First-principles data

When ZrCl4 adsorbed on bare Ni(100) (coverage 1.04 per nm², intact) is calculated with rev-vdW-DF2, the shortest bond length between an Zr atom of the adsorbate and an Ni atom of the surface is 2.28 Å.